crystal  space group  case  theory  remark  result
a free-standing (001) film of 6 cation layers cut from polar orthorhombic (Pca21) ZrO2  -  polar axis c, at -3% biaxial strain, with 1 × (OH⁻ added on the positive face and H⁺ added on the negative face) per 25 Å² cell  one-shot HSE06 on r2SCAN+rVV10 orbitals and geometries  this method missed its lab check; sensitive to the arrangement of H; the k-mesh can miss a band edge  ionisation energy (from the bulk band edge, polarization's positive face) 7.35 eV; ionisation energy (from the bulk band edge, polarization's negative face) 8.09 eV
bond scission of adsorbed CH2CN that gives CHCN* and H* on tungsten (110)  -  -  r2SCAN+rVV10//rev-vdW-DF2  the same calculation in rev-vdW-DF2 missed its lab check  activation barrier from the adsorbed reactant 0.71 eV
2H-molybdenum disulfide  -  substitutional aluminum impurity at the molybdenum site, growth conditions chosen to minimise the dopant's formation energy, chemical potentials of -3.15 eV (Al) and -2.97 eV (Mo) referenced to the elements  r2SCAN+rVV10 with HSE06 band edges  the defect may not keep this charge in a larger cell; not checked against measurements  formation energy with Fermi level at valence band top (charge +1) 3.63 eV
gas-phase reaction Ru(tmm)(CO)2 + Si(NH2)(OSiH3)3 → RuH(NHSi(OSiH3)3)(tmm)(CO)2  -  second reactant: a molecular model of an amino group on oxide; surface modeled: silicon oxynitride; tmm: trimethylenemethane  PBE0-D3(BJ)//ωB97X-D3(BJ)  not checked against measurements; the saddle lies below the product  activation enthalpy at 298 K (from separated reactants, singlet path) 65.3 kJ/mol
elementary step Al(C2H5)F* + * → AlF* + C2H5* on Al-terminated Al3Ti(110)  -  -  rev-vdW-DF2  -  Al-C distance in the transition state (breaking bond) 2.63 Å; magnitude of the transition state's imaginary frequency (rigid slab) 44 cm-1; net Bader charge on the adsorbate in the transition state -0.83 e; zero-point correction to the forward barrier -0.01 eV
gas-phase dissociative ionization e⁻ + Ir(acac)(chd) → Ir(acac)⁺ + chd + 2 e⁻  -  acac: acetylacetonato, chd: 1,3-cyclohexadiene  ωB97M-V//ωB97X-D3(BJ)  not checked against measurements  thermochemical threshold energy at 0 K 10.96 eV
YCu2Si2  I4/mmm, No. 139  cell and coordinates from the r²SCAN meta-GGA  LAK + Boltzmann transport with a constant mean free path  not checked against measurements  transverse orbital magnetoresistance Δρ/ρ (averaged over three axes, with field times mean free path at 100 T nm) 0.78 %; transverse orbital magnetoresistance Δρ/ρ (averaged over three axes, with field times mean free path at 1000 T nm) 23 %; longitudinal orbital magnetoresistance Δρ/ρ (averaged over three axes, with field times mean free path at 100 T nm) 0.64 %; longitudinal orbital magnetoresistance Δρ/ρ (averaged over three axes, with field times mean free path at 1000 T nm) 19 %
a vacancy of Se beside a vacancy of Se in the same plane in free-standing monolayer 1T-ZrSe2  -  -  DFT-HSE06  a shallow level, mostly set by the cell's size; depends on the cell's size; such values missed their lab check  transition level above valence band (+1/0) 1.00 eV; transition level below conduction band (+1/0) 0.20 eV; transition level relative to the vacuum level (+1/0) -5.18 eV